Calculated properties

With r2SCAN+SOC, we obtain for a neutral N vacancy (site 1 of 3) in Hf₃Zr₃CN₃ in Cm, monoclinic (supercell size: 30 atoms) an electronic density of states near the Fermi level (within about 0.4 eV) of 0.494 states/eV per atom.
Calculations on TiMoTaC3 in C2/m with MS-PBEl yield an electronic density of states near the Fermi level (within about 0.4 eV) of 0.377 states/eV per atom.
Calculations on Sb at the Sn position (next to 2 Ge, 1 Si and 1 Sn) in Sn₃Ge₄Si₅ in Cm, monoclinic (site fraction 1/6) with DFT-LDA yield an electronic density of states near the Fermi level (within about 0.4 eV) of 0.211 states/eV per atom.
Calculations on Hf4AuSnN2 in P-6m2 with rMS-RPBEl yield an electronic density of states near the Fermi level (within about 0.4 eV) of 0.355 states/eV per atom.
Calculations on a neutral Fe vacancy (8-fold site) in Fe₈Ga in I4/mmm, tetragonal (supercell size: 27 atoms) with GGA-PBEsol yield an electronic density of states near the Fermi level (within about 0.4 eV) of 1.030 states/eV per atom, a spin polarisation in the vicinity of the Fermi level of 1.65 %, a total magnetic moment per cell of 48.58 μ_B and a maximum local spin moment of 2.409 μ_B.
With HSE, we obtain for Pt₂Si₃ in P6₃/mmc, hexagonal an electronic density of states near the Fermi level (within about 0.4 eV) of 0.214 states/eV per atom.
With BEEF-vdW, we obtain for a neutral Hf vacancy (8-fold site) in Hf₂STe₃ in C2/m, monoclinic (supercell size: 36 atoms) an electronic density of states near the Fermi level (within about 0.4 eV) of 0.308 states/eV per atom.
Calculations on Hg at the In position in In₂AlN₂As in Imm2, orthorhombic (site fraction 1/10) with HSE yield an electronic density of states near the Fermi level (within about 0.4 eV) of 0.076 states/eV per atom.
Calculations on Yb₂Ni₄As₃P in Amm2, orthorhombic with GGA-PBEsol (remark: doubtful: it relaxed to a cell whose proportions differ from the given one's by over 8%) yield an electronic density of states near the Fermi level (within about 0.4 eV) of 2.118 states/eV per atom, a VRH shear modulus G of 53.12 GPa, a Hill Young's modulus EH of 138.9 GPa, a Γ-point frequency of the computational cell's topmost phonon branch of 353.7 cm⁻¹, a mixing enthalpy with respect to I4/mmm YbNi₂P₂ and I4/mmm YbNi₂As₂ of 2.839 meV atom⁻¹ and a ν (Hill average) of 0.307.
With TM, we obtain for W at the Ta position in Ta₂Pd₃ in I4/mmm, tetragonal (site fraction 1/10) an electronic density of states near the Fermi level (within about 0.4 eV) of 0.691 states/eV per atom.
Calculations on a neutral Al vacancy in Mn4AlSnC2 in P-6m2 (32-atom cell) with HISS (remark: not the ground state) yield an electronic density of states near the Fermi level (within about 0.4 eV) of 0.306 states/eV per atom, a spin polarisation in the vicinity of the Fermi level of 18.94 % and a maximum local spin moment of 3.466 μ_B.
Calculations on Al substituting for Sn (site 1 of 2) in Ba2AuSn3 in Fmmm (1 in 12) with WC yield an electronic density of states near the Fermi level (within about 0.4 eV) of 0.406 states/eV per atom.
Calculations on a neutral Li interstitial in Hf2ZrNb2S10 in P3m1 (45-atom cell) with HSE06+D3(BJ) yield an electronic density of states near the Fermi level (within about 0.4 eV) of 0.317 states/eV per atom.
Calculations on Ni at the Cr position in V₇Cr in I4/mmm, tetragonal (site fraction 1/4) with r²SCAN yield an electronic density of states near the Fermi level (within about 0.4 eV) of 1.346 states/eV per atom.
With r2SCAN+SOC, we obtain for neutral Au on the Ga site in Au₆Cu₂Ga in C2/m, monoclinic (supercell size: 36 atoms) an electronic density of states near the Fermi level (within about 0.4 eV) of 0.281 states/eV per atom.
Calculations on Bi at the Zr position (site 2 of 3) in Zr₃S₂Te₄ in P3m1, trigonal (site fraction 1/12) with r2SCAN+D3(BJ) yield an electronic density of states near the Fermi level (within about 0.4 eV) of 0.187 states/eV per atom.